Computed values

Q: What does r²SCAN+rVV10 give for silver palladium fluoride (Ag2PdF6) [P-3m1]?
A: The net magnetization is 0.00 μB/atom.

Q: What does DFT (LDA) give for pentaniobium trisilicide [I4/mcm]?
A: The net magnetization is 0.00 μB/atom.

Q: What does DFT-r2SCAN give for CaTiAsH [P4/nmm] (remark: the magnetic order is undecided)?
A: The net magnetization is 0.00 μB/atom.

Q: What does DFT-r2SCAN give for Ni9Cu3Ga4 intermetallic [Pm-3m]?
A: The net magnetization is 0.00 μB/atom.

Q: What does DFT-PBE give for rubidium barium vanadium selenide (RbBaVSe4) [P21/m]?
A: The net magnetization is 0.00 μB/atom.

Task: estimate the r²SCAN+rVV10 result for rubidium thallium barium oxide (Rb4Tl4BaO5) [I4/m] (remark: the magnetic order is undecided).
Answer: net magnetization 0.00 μB/atom

Task: estimate the r²SCAN+U result for cobalt iron oxide (CoFe3O6) [C2].
Answer: net magnetization 0.60 μB/atom

Q: What does r²SCAN+rVV10 give for vysotskite (palladium monosulfide)?
A: The net magnetization is 0.00 μB/atom.